With DFT-r2SCAN, we obtain for Mg at the (11-21)[1-100] symmetric tilt grain boundary in hcp Ru (one solute atom per 0.84 nm²) (remark: not checked against measurements; the host has moments that may be an artifact) a free-surface segregation energy, ΔE_seg^FS, relative to substitutional solute in bulk Ru, for the lowest-energy site on either fracture surface (negative = segregation favored) of -2.31 eV.